Calculated properties

Q: What does OFR2 give for LaAg$_2$GeSb [P4/nmm] (remark: doubtful: it includes the strain energy of another functional's geometry)?
A: The formation energy is -0.50 eV/atom.

Task: estimate the r2SCAN+rVV10 result for VSn$_3$S$_3$Se$_5$ [Pm].
Answer: formation energy -0.56 eV/atom

Task: estimate the r2SCAN result for ordered SrMg$_{0.25}$Zn$_{0.75}$ [I4/mmm].
Answer: formation energy -0.12 eV/atom

Q: What does PBEsol give for In$_6$S$_2$Te$_7$ [C2/m]?
A: The formation energy is -0.29 eV/atom.

Q: What does PBEsol give for Zr2Co3NiSi4 [C222]?
A: The formation energy is -0.88 eV/atom.

Task: estimate the PBEsol result for the hafnium titanium platinum antimonide HfTi$_2$Pt$_4$Sb$_4$ [Ama2] (remark: doubtful: it relaxed to a cell whose proportions differ from the given one's by over 8%).
Answer: formation energy -0.79 eV/atom

Task: estimate the SG4 result for the scandium indium telluride Sc$_2$InTe [P6$_3$/mmc].
Answer: formation energy -0.71 eV/atom

Task: estimate the MACE-MPA-0 (machine-learned potential) result for the Mn-Cu-In compound Mn$_2$CuIn$_3$ [P4/mmm].
Answer: formation energy 0.17 eV/atom